DFT results

β-Si3N4(0001) with 6.0 NH2 and 6.0 NH per nm², surface N atom (bonded to 2 H and Si, and to Zr of the adsorbate; donating an H bond to N; level with the adsorbate-free surface's top heavy atom) beside intact adsorbed ZrCl4, coverage 0.67 per nm²
functional: PBEsol ΔSCF on r2SCAN+rVV10 geometries
remark: its lab check passed, but had no case like this
N 1s core-electron binding energy (CEBE) from the adsorbate-free substrate's vacuum level on a scale anchored to one measured line: 402.58 eV
ΔE_B(N 1s) relative to the substrate line: 2.03 eV

OH-terminated α-cristobalite SiO2(101) bearing 4.9 single Si–OH groups per square nanometer, N atom (in C6H19N3Sb; bonded to H, 2 C and Sb) of reacted Sb(NMe2)3 (turned into C6H19N3Sb (with H from the slab, on O)), adsorption density 0.61 nm⁻²
functional: HSE06 ΔSCF on r2SCAN+rVV10 geometries
remark: its lab check passed, but had no case like this; other products may be lower; less sure, as electrons probably drifted into a level that the hole pulls down
N 1s core-electron binding energy (CEBE) from the adsorbate-free substrate's vacuum level on a scale anchored to one measured line: 405.89 eV